Calculated properties

When an O atom (neighbours Zn at 2.10 Å (which has 4 O), In at 2.19 Å (5 O), Zn at 2.21 Å (5 O), In at 2.30 Å (6 O); 2.35 Å from the defect) at an O vacancy (charge +2; the missing O was bonded to 2 In and 2 Zn; nearest metals Zn at 2.1 Å, In at 2.3 Å, Zn at 2.5 Å, In at 3.0 Å and In at 3.6 Å) in amorphous In-Zn mixed oxide with a molar In-to-Zn ratio of 1:1 is calculated with r²SCAN with half a core hole (remark: such values missed their lab check; a learned potential made the glass; includes a lasting rearrangement of the glass), the O K-edge NEXAFS onset shift referenced to the same atom without the defect is -0.16 eV and the O K-edge XAS centroid shift vs. the same atom in the defect-free structure is -0.58 eV.
We ran DFT (r2SCAN) on an Al vacancy in the near-interface region of Si<sub>3</sub>N<sub>4</sub> on polar-face Al<sub>0.25</sub>Ga<sub>0.75</sub>N (distance into Al<sub>0.25</sub>Ga<sub>0.75</sub>N from interface 1 of 5.8 Å, interface 1 being the metal-polar (0001) face of Al<sub>0.25</sub>Ga<sub>0.75</sub>N against Si<sub>3</sub>N<sub>4</sub>, neighbours 4 N) (remark: one site in one model; a metastable level in HSE06; the same calculation in HSE06 missed its lab check) and found that its ε(0/-2) − E<sub>VBM</sub>, Al<sub>0.25</sub>Ga<sub>0.75</sub>N is 1.18 eV.
When a V_O–2H complex near the HfO<sub>2</sub>/Si(001) interface (depth 2.7 Å into a-HfO<sub>2</sub> above interface 1, the upper Si(001) face) is calculated with HISS (remark: one site in one model; not checked against measurements), the binding energy of 2 H relative to free atoms (positive = bound), in charge state +1 before and after is 4.39 eV and the binding energy of 2 H relative to free atoms (positive = bound), in charge state 0 before and after is 6.09 eV.
We ran PBEsol on HSE06 geometries on lithium in an interstitial position adjacent to a scandium-for-hafnium substitution in monoclinic hafnium oxide (No. 14) (charge +1, spin 1/2, about C1 symmetry, nucleus: O with 1 Li at 2.07 Å, 2 Hf at 2.08 to 2.16 Å and 1 Sc at 2.10 Å, 2.62 Å from the atom with the most spin) and found that its a<sub>iso</sub>(¹⁷O) is -9.30 MHz, its ¹⁷O anisotropic hfi parameter (A∥ − a)/2 is -17.1 MHz, its ¹⁷O nuclear quadrupole coupling e²Qq/h is -2.25 MHz and its Voronoi atomic spin population ρ is 0.112 electrons.
When a C atom (in C4H12NO3Si; bonded to 3 H and Si) of the adsorbed product of the step O-SiMe2(NMe2)* + O3 → O-SiMe(NMe2)(OOOMe)* (earlier: SiMe2(NMe2)2 binds at O-H and loses NMe2 as HNMe2) on α-cristobalite SiO<sub>2</sub>(101) surface with 4.9 single silanol groups per nm² (coverage 0.61 × 10¹⁴ cm⁻²) is calculated with PBEsol ΔSCF on r²SCAN+rVV10 geometries (remark: its lab check passed, but had no case like this; the product may have lower forms), the E<sub>B</sub>(C 1s) (adsorbate-free surface E<sub>vac</sub> = 0, calibrated to one experimental line) is 289.84 eV.
We ran HSE06 on r²SCAN+rVV10 geometries on polar orthorhombic (Pca21) ZrO2 with La on 6.25% of the cation sites and compensating vacancies on 1.56% of the O sites ((111) film at -3% biaxial strain, one quasi-random Zr30La2O63 cell, lowest unconstrained path found for polarization reversal in 32 formula units) and found that its calculated bandgap (at the transition state) is 4.51 eV.
When Si–H oxidation in SiH(SiH<sub>3</sub>)(OH)–H (Si cluster model) by CH3CO3H(aq) (with 3 extra water molecules treated explicitly, 1 mol L⁻¹ etchant, oxidation via a multistep mechanism) is calculated with r²SCAN-D4/SMD//B3LYP-D4 (remark: this method missed its lab check), the reactant-complex free energy at 25 °C, referenced to the free reactants is 13.5 kJ/mol, the Gibbs energy change from the separated reactants to the first intermediate (adduct) at 25 °C is 58.0 kJ/mol, the G<sub>rel</sub> of the 2nd TS (2 H transfers, T = 25 °C, zero at isolated reactants) is 62.7 kJ/mol, the free energy of intermediate 2 (an adduct) with respect to the isolated reactants at 25 °C is 29.0 kJ/mol, the Gibbs energy of the third transition state relative to the separated reactants (H-O forms, Si-H breaks, O-O breaks and 3 H transfers, 25 °C) is 50.6 kJ/mol and the relative free energy of the product complex (PC) at 25 °C, with the sum of the isolated reactants set to zero is -423.1 kJ/mol.
We ran hybrid DFT (HSE06) on Ga_As near the Al<sub>2</sub>O<sub>3</sub>/As-terminated GaAs(001) interface (1.5 Å into the GaAs from interface 2, the lower As-terminated (001) face of GaAs against Al2O3, at a site bonded to 1 Al + 1 As + 2 Ga) (remark: one site in one model) and found that its integrated spin density in charge state +1 is 1 μ_B, its shortest bond distance from the Ga atom, to a neighbouring As, charge state +1 is 2.515 Å, its IAO partial charge on Ga (charge state +1) is 0.14 e and its maximum Hirshfeld spin moment on a single atom (Ga), charge state +1 is 0.22 μ_B.
When a nitrogen-for-oxygen substitution adjacent to a gallium-for-aluminum substitution in theta-alumina (No. 12) (charge 0, spin 1/2, on the Al site with 4 O at a mean 1.77 Å and the O site with 3 Al at a mean 1.79 Å, about C1 symmetry, nucleus: Ga with 3 O at 1.82 to 1.86 Å and 1 N at 1.85 Å, part of the defect, 1.85 Å from the atom with the most spin) is calculated with r²SCAN on HSE06 geometries, the e²qQ/h for ⁶⁹Ga is 20.9 MHz and the Voronoi atomic spin population ρ is -0.001 electrons.
When the reaction CNH* → NH* + C* on Al/Cu-terminated η2-CuAl(001) (axes b < c < a) is calculated with rev-vdW-DF2 (remark: the surface itself rearranges), the breaking C-N bond distance at the TS is 2.31 Å, the TS imaginary mode frequency with a frozen slab (absolute value) is 199 1/cm, the net Bader charge of the adsorbate at the transition state is -2.93 e and the zero-point energy correction to the forward activation energy is -0.07 eV.
When the Si<sub>2</sub>H<sub>6</sub>* → SiH<sub>3</sub>SiH<sub>2</sub>* + H* step on Si-terminated t-MoSi<sub>2</sub>(112) at a CO precoverage of 9.7 nm⁻² (in-plane cell area 1.24 nm²) is calculated with rev-vdW-DF2 (remark: this method missed its lab check on clean surfaces' barriers; the surface itself rearranges; the layer has a lower arrangement that the search missed; the layer rearranges into a higher form than its reference, and a lower one may exist; may include a further rebuilding of the surface; a lower path may have been missed; the top lies below the separated reactants or products), the activation barrier relative to the adsorbed reactant is 0.30 eV.
When a tellurium-for-antimony substitution adjacent to a gallium-on-antimony antisite in gallium antimonide (GaSb) (charge state -1) is calculated with DFT (r2SCAN) (remark: such values missed their lab check, which had only other elements; one k-point can split like atoms by about 0.3 eV), the initial-state chemical shift of the gallium 2p binding energy for one atom 4.7 Å from the centre of the defect, referenced to the perfect lattice is 0.21 eV, the initial-state Sb 3d core-level binding-energy shift relative to the perfect crystal, averaged over 4 atoms 5.7 Å from the defect center is -0.30 eV and the initial-state chemical shift of the antimony 3d binding energy for one atom 6.4 Å from the centre of the defect, referenced to the perfect lattice is -0.30 eV.
When an added Ru atom in a-TiSi<sub>2</sub>O<sub>6</sub> (charge state -1, E<sub>F</sub> at midgap, averaged over the lowest-energy site of each cell) is calculated with HSE06 on r²SCAN geometries (remark: not checked against measurements; a learned potential made the glass), the E<sub>sol</sub> (ref. free Ru atom) is -0.08 eV.
We ran DFT (r2SCAN) on Mg at the Σ5 (210)[001] symmetric tilt grain boundary in fcc Al (one solute atom per 0.89 nm²) (remark: not checked against measurements) and found that its E<sub>seg</sub>^FS (substitutional site in bulk Al → most stable site on either fracture surface, negative = bound) is -0.42 eV.
When Sn on In's site near the interface of amorphous Al2O3 on amorphous In3GaZn2O8 (0.0 Å into the amorphous Al2O3 from interface 1, at a site bonded to 5 O) is calculated with HISS (remark: one site in one model; shallow levels aren't counted), the stable charge q between the valence and conduction band edges of a-In<sub>3</sub>GaZn<sub>2</sub>O<sub>8</sub> is 1 e.
We ran HISS + transition-state theory with r²SCAN prefactors on interstitial H in amorphous In-Si-Zn oxide (In:Si:Zn = 3:1:2) (145-atom sample no. 4) (remark: a learned potential made the glass; the activation energy is too high, to judge by measurements on In-Ga-Zn oxides) and found that its log₁₀(D / cm² s⁻¹) in charge state +1 at 100 °C is -15.6, its log₁₀(D / cm² s⁻¹) in charge state +1 at 200 °C is -12.7, its log₁₀(D / cm² s⁻¹) in charge state +1 at 300 °C is -10.9 and its log₁₀(D / cm² s⁻¹) in charge state +1 at 400 °C is -9.6.
We ran HSE06 on r²SCAN geometries on an O atom (bonded to 2 In and 2 Zn; 3.96 Å from the defect) at interstitial H (charge -1; as H on metal; nearest metals Zn at 1.6 Å, In at 1.9 Å, Ga at 2.5 Å, Ga at 3.0 Å and Ga at 3.4 Å) in amorphous 1:1:2 indium-gallium-zinc oxide (remark: such values missed their lab check; a learned potential made the glass; usually not the lowest form at this charge; includes a lasting rearrangement of the glass) and found that its C_Q (e²qQ/h) of ¹⁷O is -2.26 MHz.
We ran PBEsol ΔSCF on r²SCAN geometries on a phosphorus-for-carbon substitution adjacent to a chlorine-for-carbon substitution in 4H-silicon carbide (4H polytype, charge 0, on the C site with 4 Si at 1.88 to 1.90 Å and the C site with 4 Si at 1.89 Å, atom: P with 4 Si at 2.10 to 2.15 Å, part of the defect) (remark: such values missed their lab check, which had only other elements) and found that its P 2p BE shift referenced to the phosphorus-on-silicon defect with charge +1 is -3.31 eV.
We ran r²SCAN+rVV10 on the reaction AlEt3 → AlEt2* + Et* (dissociative adsorption) on unpassivated Si(100) with a p(2×2) buckled-dimer reconstruction (in-plane supercell area of 1.18 nm²) and found that its Δμ<sub>z</sub> (outward), adsorbed-product state minus pre-step surface is 0.46 e Å.
When an In atom (bonded to 5 O; 3.89 Å from the defect) at an O vacancy with one H 2.2 Å away (charge -1; as H on metal; the missing O was bonded to 1 In, 1 Ga and 1 Zn; the metals nearest to the vacant site are In at 1.6 Å, Ga at 1.7 Å, Zn at 2.5 Å, Zn at 2.7 Å and Ga at 3.7 Å) in non-crystalline InGaZnO<sub>4</sub> is calculated with HSE06 on r²SCAN geometries (remark: such values missed their lab check, which had only other elements; a learned potential made the glass; metals trap two of the electrons, and in HSE06 such forms are almost never as stable as charge +1), the quadrupole coupling constant C_Q of ¹¹⁵In is -171 MHz.
We ran r²SCAN on HSE06 geometries on Al on Ga's site next to Ca on Ga's site in wurtzite GaN (P63mc) (charge 0, spin 1/2, about C1 symmetry, nucleus: N with 4 Ga at 1.92 to 1.96 Å, 2.89 Å from the atom with the most spin) (remark: in a test radical the isotropic part was over 25% off the all-electron value) and found that its a<sub>iso</sub>(¹⁴N) is 4.88 MHz and its ¹⁴N dipolar HFCC A<sub>dip</sub> (A∥ = A<sub>iso</sub> + 2A_dip) is 3.84 MHz.
When C<sub>2</sub>H<sub>6</sub>* on Al-terminated Ni<sub>2</sub>Al<sub>3</sub>(10-11) is calculated with optB88-vdW//rev-vdW-DF2 (remark: the same calculation in rev-vdW-DF2 missed its lab check on binding energies), the Gibbs adsorption energy within the harmonic approximation at 200 °C and 10 Pa is 0.65 eV, the Gibbs adsorption energy within the harmonic approximation at 300 °C and 10 Pa is 0.83 eV and the Gibbs adsorption energy within the harmonic approximation at 400 °C and 10 Pa is 1.01 eV.
When an aluminum vacancy adjacent to an oxygen-for-arsenic substitution in aluminum arsenide (AlAs) (ground-state configuration in each charge state) is calculated with hybrid DFT (HSE06) (remark: not checked against measurements), the relaxation volume for q = -1, E<sub>F</sub> at the VBM is -32.8 Å^3, the relaxation volume of the defect with charge -1, electron chemical potential at the CBM is -29.4 Å^3, the minimum dE_f/dε over defect orientations for biaxial tensile strain in the (001) plane, q = -1, E<sub>F</sub> at the VBM is 131 meV/%, the maximum dE_f/dε over defect orientations for biaxial tensile strain in the (001) plane, q = -1, E<sub>F</sub> at the VBM is 178 meV/%, the strain derivative of the defect formation energy for uniaxial stress along [110] (tensile strain positive), charge state -1, E<sub>F</sub> at the VBM, minimum over defect orientations is 34 meV/% and the upper limit over orientations of the formation energy vs. tensile strain slope, uniaxial stress along [110], charge -1, Fermi energy at the valence band edge is 140 meV/%.
We ran HSE06 on r²SCAN geometries on a Zn atom (bonded to 4 O; to 5 O without the defect; 2.76 Å from the defect) at interstitial H (charge -1; as a hydroxyl; nearest metals Zn at 2.6 Å, Zn at 2.6 Å, Zn at 2.6 Å, Ga at 2.6 Å and Zn at 2.8 Å) in amorphous 1:3:6 indium-gallium-zinc oxide (remark: such values missed their lab check; a learned potential made the glass; it may ionize in a larger cell; metals trap two of the electrons, and in HSE06 such forms are almost never as stable as charge +1; includes a lasting rearrangement of the glass; the sign means little, as η is near 1) and found that its ⁶⁷Zn NMR quadrupolar coupling parameter C_Q is 21.3 MHz.
We ran HSE06 on r²SCAN geometries on an O atom (bonded to 4 Zn; 2.89 Å from the defect) at an O vacancy (charge 0; the missing O was bonded to 1 Ga and 2 Zn; nearest metals Ga at 1.5 Å, Zn at 1.5 Å, Zn at 1.8 Å, Ga at 3.1 Å and Zn at 3.2 Å) in amorphous Ga-Zn mixed oxide with a molar Ga-to-Zn ratio of 1:5 (remark: such values missed their lab check; a learned potential made the glass) and found that its C_Q (e²qQ/h) of ¹⁷O is 3.33 MHz.
When gaseous BH(NH2) (name: amidohydridoboron) is calculated with G0W0@ωB97X-D3(BJ)//ωB97X-D3(BJ) (remark: not checked against measurements), the electron binding energy of occupied level 7, numbered downward from the highest with degenerate levels taken together is 28.0 eV.
When an yttrium-for-zirconium substitution adjacent to a tantalum-for-hafnium substitution in HZO (HfZrO<sub>4</sub>) (No. 7) (ferroelectric orthorhombic phase with alternating (001) planes of Hf and Zr, q = +1, S = 1/2, near-C1 symmetry) is calculated with DD-PBE0 on HSE06 geometries (remark: a lower, rearranged state exists), the sum of Hf atomic spin populations is -0.03 electrons, the sum of O atomic spin populations is 1.04 electrons, the sum of Ta atomic spin populations is 0.00 electrons, the sum of Y atomic spin populations is 0.00 electrons and the sum of Zr atomic spin populations is -0.01 electrons.
We ran r²SCAN on HSE06 geometries on Zn on In's site next to Zr on In's site in bixbyite In2O3 (Ia-3) (charge +1, spin 1/2, on the In site with 6 O at a mean 2.19 Å and the In site with 6 O at a mean 2.19 Å, about C1 symmetry, nucleus: In with 6 O at 2.12 to 2.26 Å, 2.26 Å from the atom with the most spin) (remark: the isotropic part lacks core polarization) and found that its ¹¹⁵In isotropic hyperfine constant is -60.8 MHz and its ¹¹⁵In dipolar hyperfine coupling T (A∥ = A<sub>iso</sub> + 2T) is -2.40 MHz.
We ran r²SCAN+rVV10 on wurtzite AlN with 4.17% In and 4.17% La on the cation sublattice (fully relaxed, one Al<sub>44</sub>In<sub>2</sub>La<sub>2</sub>N<sub>48</sub> SQS, uniform switching through the layered hexagonal (P6_3/mmc) structure) and found that its average displacement of the anions with respect to the cations is 1.194 Å and its path-averaged effective charge of an anion is -2.97 e.
When a vanadium-for-boron substitution in Al7 B1 N8 (No. 8) (chemically ordered alloy) is calculated with hybrid DFT (HSE06) (remark: less sure for a partly filled d or f shell; the host's gap may be too narrow; this method missed its lab check), the ε(2+/+) − E<sub>v</sub> is 1.06 eV, the E<sub>c</sub> − ε(2+/+) is 3.99 eV, the ε(+/0) − E<sub>v</sub> is 1.88 eV, the donor ionization energy (+/0) is 3.17 eV, the acceptor ionization energy (0/-) is 4.00 eV and the E<sub>c</sub> − ε(0/-) is 1.04 eV.
We ran DFT (r2SCAN) on a regular Si-Si bond near the SiO<sub>2</sub>/relaxed Si<sub>0.5</sub>Ge<sub>0.5</sub>(001) interface (0.7 Å into the Si0.5Ge0.5 from interface 2, total charge 0, reaction: Si-Si + HF → Si-F + H-Si) (remark: one path at one site in one model; not checked against measurements) and found that its formation energy of the initial state from the neutral site and gas-phase HF is -0.03 eV, its saddle-point energy relative to the neutral site and HF at infinite separation is 1.47 eV and its final-state energy relative to the isolated neutral site and gas-phase HF is -0.24 eV.
When a germanium-for-zirconium substitution adjacent to a chlorine-for-oxygen substitution in m-zirconia (ground-state configuration in each charge state) is calculated with DD-r²SCAN (remark: not checked against measurements), the P<sub>min</sub> (q = -1, E<sub>F</sub> at VBM), lowest principal value of the elastic dipole tensor P<sub>ij</sub> (P > 0 for expansion) is 5.5 eV, the median eigenvalue of P<sub>ij</sub> for q = -1 and E<sub>F</sub> = E<sub>v</sub> (positive = lattice expansion) is 14.7 eV and the largest principal elastic dipole component, q = -1, Fermi level referenced to and set at the VBM (positive sign for lattice dilation) is 26.1 eV.